1. AlSb(110)–Au interface: r2SCAN with HSE06 band edges (remark: this method failed a lab check: a barrier's change between two contacts on one III–V crystal; this method failed a lab check: a barrier's change between two nitrides or other such compounds on Si or Ge) n-type Schottky barrier height 1.04 eV, p-type Schottky barrier height 0.528 eV; vs experiment: Au on AlSb: Schottky barrier for electrons 1.08 eV (n-type), Schottky barrier for holes 0.54 eV (300 K, p-type)
2. Fm-3m Cu(111) on Fm-3m ScN(100), fit 2: r2SCAN+rVV10 with HSE06 band edges (remark: this method failed a lab check: a barrier's change between two metals on one substrate) n-type Schottky barrier height 0.0131 eV, p-type Schottky barrier height 0.910 eV